Computed values

We ran WC on PbCd4Te2Se3 in Cm, no. 8 (remark: doubtful: it includes the strain energy of another functional's geometry) and found that its enthalpy of mixing ΔH_mix from the Imm2 end members PbCd4Te5 and PbCd4Se5 is -2.69 meV atom⁻¹.
We ran SCAN on PbCd4TeSe4 in Cm, no. 8 (remark: doubtful: it includes the strain energy of another functional's geometry) and found that its enthalpy of mixing ΔH_mix from the Imm2 end members PbCd4Te5 and PbCd4Se5 is 1.49 meV atom⁻¹.